## Ga-doped wurtzite Al0.67Sc0.33N with Ga on 8.33% of cation sites, zero pressure, one Al28Sc16Ga4N48 SQS
HSE06 on r²SCAN+rVV10 geometries results
remark: this method missed its lab check
theoretical bandgap (counting any defect levels): 4.58 eV

## monoclinic (P21/c) ZrO2 with Lu on 6.25% of the cation sites and Ta on 6.25% of the cation sites, stress-free, one quasi-random Zr28Lu2Ta2O64 cell
DFT-HSE06 results
remark: not checked against measurements
theoretical bandgap (counting any defect levels): 5.14 eV

## anatase-phase TiO2 with 2 Nd substituted for Ti and 1 O atom removed in a cell of 8 formula units, lowest-energy configuration found, zero stress, space group P1
DD-PBE0 on r²SCAN+rVV10 geometries results
remark: not checked against measurements; the anatase cell is probably only metastable; the anatase cell is partly reconstructed; 4f levels left out
theoretical bandgap: 4.40 eV

## Ga-V co-doped m-ZrO2 (P21/c), 6.25 cat% Ga and 6.25 cat% V, zero pressure, one Zr28Ga2V2O64 SQS
r²SCAN+rVV10 results
remark: not checked against measurements
theoretical bandgap (counting any defect levels): 2.31 eV

## La-doped tetragonal (P42/nmc) ZrO2 with La on 6.25% of cation sites and compensating vacancies on 1.56% of O sites, in-plane cell vectors of the polar phase's (001) plane scaled by -2% biaxial strain, own orientation of lowest energy, one special quasi-random Zr30La2O63 cell
r²SCAN+rVV10 results
remark: not checked against measurements
theoretical bandgap (counting any defect levels): 4.48 eV

## Gd-doped tetragonal (P42/nmc) HfO2 with Gd on 6.25% of cation sites and compensating vacancies on 1.56% of O sites, in-plane cell vectors of the polar phase's (111) plane scaled by +1% biaxial strain, own orientation of lowest energy, one special quasi-random Hf30Gd2O63 cell
DFT (LDA) results
remark: not checked against measurements; the tetragonal cell is distorted, and is tetragonal only on average; 4f levels left out
theoretical bandgap (counting any defect levels): 4.24 eV

## rutile TiO2 with 2 Y for Ti and 1 W for Ti in 8 formula units, lowest arrangement found, stress-free, space group Imm2
DD-PBE0 on r²SCAN+rVV10 geometries results
remark: not checked against measurements
theoretical bandgap: 4.13 eV

## polar orthorhombic (Pca21) Hf0.5Zr0.5O2 with La on 6.25% of the cation sites, Ge on 3.12% of the cation sites and compensating vacancies on 1.56% of the O sites, stress-free, one quasi-random Zr15Hf14La2GeO63 cell, uniform polarization reversal with oxygen crossing the cation planes, through Pbcm
HSE06 on r²SCAN+rVV10 geometries results
theoretical bandgap (at the transition state): 5.16 eV

## rutile TiO2 with 1 Zr for Ti in 8 formula units, (001) film at -2% biaxial strain, space group C2/m
HSE06 on r²SCAN+rVV10 geometries results
remark: not checked against measurements
theoretical bandgap: 3.56 eV

## tetragonal (P42/nmc) ZrO2 with Te on 6.25% of the cation sites, stress-free, one quasi-random Zr30Te2O64 cell
r²SCAN+rVV10 results
remark: not checked against measurements
theoretical bandgap (counting any defect levels): 3.69 eV

## layered hexagonal (held flat) Al0.67Sc0.33N with Lu on 12.5% of the cation sites, stress-free, one quasi-random Al26Sc16Lu6N48 cell
HSE06 on r²SCAN+rVV10 geometries results
remark: this method missed its lab check
theoretical bandgap (counting any defect levels): 2.27 eV

## wurtzite GaN with Li on 4.17% of the cation sites and Ti on 8.33% of the cation sites, stress-free, one quasi-random Ga42Ti4Li2N48 cell
DFT-HSE06 results
remark: this method missed its lab check
theoretical bandgap (counting any defect levels): 2.95 eV

## antipolar orthorhombic (Pbca) Hf0.5Zr0.5O2 with Sr on 9.38% of the cation sites and compensating vacancies on 4.69% of the O sites, stress-free, one quasi-random Zr15Hf14Sr3O61 cell
DFT-r2SCAN results
remark: not checked against measurements
theoretical bandgap (counting any defect levels): 4.43 eV

## 2D SnSe (monolayer, SnS prototype), relaxed from a polar initial structure
HSE06 on r²SCAN+rVV10 geometries results
remark: not checked against measurements
theoretical bandgap: 1.61 eV

## anatase-phase TiO2 in which 1 Al and 1 P replace Ti atoms in a cell of 8 formula units, lowest-energy configuration found, zero stress, space group P1
DFT-PBEsol results
remark: not checked against measurements
theoretical bandgap: 2.10 eV

## NaCl-type GaN with zinc substituting for 4.17% of the cations and oxygen for 4.17% of the anions, zero pressure, one Ga46Zn2N46O2 SQS
DFT (LDA) results
remark: the same calculation in HSE06 missed its lab check
theoretical bandgap (counting any defect levels): 0.60 eV